DFT results

amorphous (SiO2)0.667(CaO)0.203(P2O5)0.096(Al2O3)0.034 by r2SCAN+rVV10 (remark: a learned potential made the glass) -> electronic dielectric constant εel 2.35, static relative permittivity 5.73
amorphous Ta76Ba15Ge9 oxide by r2SCAN+rVV10 (remark: a learned potential made the glass) -> electronic dielectric constant εel 4.01, static relative permittivity 18.4
amorphous Sr0.31B0.28Al0.23Si0.18O0.688N0.498 by r2SCAN+rVV10 (remark: a learned potential made the glass) -> electronic dielectric constant εel 3.22, static relative permittivity 9.36
amorphous (Y2O3)0.372(ZrO2)0.423(Lu2O3)0.088(TiO2)0.117 by r2SCAN+rVV10 (remark: a learned potential made the glass) -> electronic dielectric constant εel 4.24, static relative permittivity 20.3
amorphous Al56Hf44 oxynitride with 50% N by r2SCAN+rVV10 (remark: a learned potential made the glass) -> electronic dielectric constant εel 4.65, static relative permittivity 16.1
amorphous Sn52In38Si10 oxide by r2SCAN+rVV10 (remark: a learned potential made the glass) -> electronic dielectric constant εel 4.13, static relative permittivity 14.0
amorphous Ge36Te35Se29 by r2SCAN+rVV10 (remark: a learned potential made the glass) -> electronic dielectric constant εel 11.2, static relative permittivity 18.7
amorphous Ge14Sb18Te51Se17 (at.%) by r2SCAN+rVV10 (remark: a learned potential made the glass) -> electronic dielectric constant εel 14.3, static relative permittivity 29.9
amorphous (Ta2O5)0.462(BaO)0.308(La2O3)0.077(SiO2)0.154 by r2SCAN+rVV10 (remark: a learned potential made the glass) -> electronic dielectric constant εel 3.83, static relative permittivity 16.7
amorphous Si0.63B0.37O0.691N0.749 by r2SCAN+rVV10 (remark: a learned potential made the glass) -> electronic dielectric constant εel 3.02, static relative permittivity 5.49
amorphous Ga71Mg29 oxide by r2SCAN+rVV10 (remark: a learned potential made the glass) -> electronic dielectric constant εel 3.34, static relative permittivity 10.9
amorphous (HfO2)0.485(Ta2O5)0.212(SiO2)0.303 by r2SCAN+rVV10 (remark: a learned potential made the glass) -> electronic dielectric constant εel 3.76, static relative permittivity 13.6
amorphous Ge25As14Te33Se28 (at.%) by r2SCAN+rVV10 (remark: a learned potential made the glass) -> electronic dielectric constant εel 10.7, static relative permittivity 16.5
amorphous Si0.53Ca0.23B0.16Y0.08O0.842N0.538 by r2SCAN+rVV10 (remark: a learned potential made the glass) -> electronic dielectric constant εel 3.19, static relative permittivity 9.59
amorphous (Ta2O5)0.212(TeO2)0.788 by r2SCAN+rVV10 (remark: a learned potential made the glass) -> electronic dielectric constant εel 4.46, static relative permittivity 21.3
amorphous (Ta2O5)0.695(SiO2)0.305 by r2SCAN+rVV10 (remark: a learned potential made the glass) -> electronic dielectric constant εel 3.84, static relative permittivity 16.3
amorphous Al56Lu33Ti11 oxide by r2SCAN+rVV10 (remark: a learned potential made the glass) -> electronic dielectric constant εel 3.44, static relative permittivity 12.3
amorphous (SnO2)0.658(Ga2O3)0.268(In2O3)0.074 by r2SCAN+rVV10 (remark: a learned potential made the glass) -> electronic dielectric constant εel 4.06, static relative permittivity 13.8
amorphous Ge13Si20Sb25Se42 (at.%) by r2SCAN+rVV10 (remark: a learned potential made the glass) -> electronic dielectric constant εel 9.65, static relative permittivity 12.8
amorphous Ta52Ti48 oxide by r2SCAN+rVV10 (remark: a learned potential made the glass) -> electronic dielectric constant εel 4.78, static relative permittivity 24.3
amorphous (SiO2)0.78(ZrO2)0.22 by r2SCAN+rVV10 (remark: a learned potential made the glass) -> electronic dielectric constant εel 2.56, static relative permittivity 5.92
amorphous Al0.82Si0.12Hf0.06O0.636N0.636 by r2SCAN+rVV10 (remark: a learned potential made the glass) -> electronic dielectric constant εel 3.65, static relative permittivity 10.2
amorphous As13Se87 (at.%) by r2SCAN+rVV10 (remark: a learned potential made the glass) -> electronic dielectric constant εel 7.57, static relative permittivity 9.11
amorphous Ge30P10Te18Se42 (at.%) by r2SCAN+rVV10 (remark: a learned potential made the glass) -> electronic dielectric constant εel 9.43, static relative permittivity 16.0